Calculated properties

Cu2HgSnS4 (Pmn21, no. 31), temp. 300 K by DFT (r2SCAN) => median free path (heat carriers) 68 nm, median speed (heat carriers) 1.8 km/s, median lifetime (heat carriers) 35 ps